Simulation summary

orthorhombic In2SnMoO8 (Cmmm, no. 65) / DSH / computed maximum gap around the Fermi energy: 2.924 eV / computed energy gap between occupied and unoccupied states: 2.924 eV